{"formula": "Ti diffusion along the (11-21)[1-100] symmetric tilt grain boundary in hcp Ru", "xc": "r2SCAN meta-GGA", "remark": "this method missed its lab check", "segregation energy from its most stable site in bulk Ru (negative if bound) [eV]": -0.43}